{"compound": "bare Cu(100)", "system": "surface Cu atom (bonded to 8 Cu, and to C of the adsorbate; 0.1 Å above the adsorbate-free surface's top heavy atom; one of 2 alike) beside reacted InMe3 (split into CH3In (on Cu) and 2 × CH3 (on Cu)), coverage 0.99 per nm²", "method": "r2SCAN ΔSCF on r2SCAN+rVV10 geometries", "remark": "its lab check passed, but had no case like this; other products may be lower", "core-level Cu 2p3/2 binding energy (from the Fermi level, calibrated to one measured line) [eV]": 932.61, "core-level Cu 2p3/2 binding-energy shift (relative to the substrate's own line) [eV]": -0.20, "initial-state part of the Cu 2p3/2 shift (relative to the substrate's own line) [eV]": -0.32, "final-state (screening) part of the Cu 2p3/2 shift (relative to the substrate's own line) [eV]": 0.12}